DFT results

* C18H26CuN4O8S2 (P-1): r²SCAN+rVV10 compression modulus 20 GPa
* Zn2V3C (P4132): r²SCAN compression modulus 198 GPa
* Fe5Mn3Ca5Sr3O24 (P1): r²SCAN+U compression modulus 170 GPa
* Cu5Pt4 (I4/mmm): r²SCAN compression modulus 210 GPa
* Zr8Sc (P6/mmm): r²SCAN compression modulus 93 GPa
* Cu8Ge3 (C2/m): r²SCAN compression modulus 136 GPa
* Pd2Mg2Si3 (C2/m): r²SCAN compression modulus 117 GPa
* ZnAl10O16 (R3m): r²SCAN compression modulus 212 GPa
* LiCd2GaSe4 (I-4): r²SCAN+rVV10 compression modulus 47 GPa
* RbCs11O3 (Pmn21): r²SCAN+rVV10 compression modulus 2 GPa
* NiNb3S6 (P6322): r²SCAN compression modulus 88 GPa
* Rh2FeO6 (P-31m): r²SCAN+U compression modulus 190 GPa
* Ru2MoV5 (I4/mmm): r²SCAN compression modulus 250 GPa
* Sn2IrLa (Cmcm): r²SCAN compression modulus 94 GPa
* CoAg4F7 (P-1): r²SCAN+U compression modulus 48 GPa
* CaMg2CuAu4 (R-3m): r²SCAN compression modulus 67 GPa